First-principles data

We ran r2SCAN meta-GGA on the (001) surface of TlCdBr3 (Pnma) (15.2 Å film) and found that its E_vac − E_CBM is 3.23 eV.